First-principles data

At the DD-PBE0 on HSE06 geometries level, the point defect Se_O in monoclinic IGZO in No. 10 (Ga and Zn ordered in rows, charge +3, spin 1/2, on the O site with 1 Ga and 3 In at a mean 2.15 Å, about C1 symmetry, nucleus: Se with 1 O at 1.84 Å, 2 In at 2.50 to 2.89 Å and 1 Ga at 2.63 Å, part of the defect and with the most spin) (remark: this charge is never the stable one; the isotropic part lacks core polarization) shows an isotropic ⁷⁷Se hyperfine coupling a of 741 MHz and an axial ⁷⁷Se hyperfine coupling b (A∥ = a + 2b) of 251 MHz.
According to DD-PBE0 on HSE06 geometries, the point defect Se_O in alpha-quartz silica in No. 154 (charge -1, spin 1/2, about C1 symmetry, nucleus: Se with 2 Si at 2.15 to 2.43 Å, part of the defect, 2.43 Å from the atom with the most spin) (remark: this charge is never the stable one; the isotropic part lacks core polarization) has an isotropic ⁷⁷Se hyperfine coupling a of 229 MHz and an axial ⁷⁷Se hyperfine coupling b (A∥ = a + 2b) of 128 MHz.
According to DD-PBE0 on HSE06 geometries, Se_Si-V_Si in silicon (charge -1, spin 1/2, about Cs symmetry, nucleus: Se with 3 Si at 2.43 Å, part of the defect, 3.61 Å from the atom with the most spin) (remark: sensitive to the k-mesh; rough, as it's sensitive to the k-mesh; the isotropic part lacks core polarization) has an isotropic ⁷⁷Se hyperfine coupling a of -16.5 MHz and an axial ⁷⁷Se hyperfine coupling b (A∥ = a + 2b) of -0.77 MHz.